Formula, Symmetry, Functional, Result
PuCl6, No. 148, r²SCAN+rVV10, nearest-neighbour bond length d(Pu–Cl) 2.45 Å
Sc3Ru2Rh, No. 123, r2SCAN, B0 151 GPa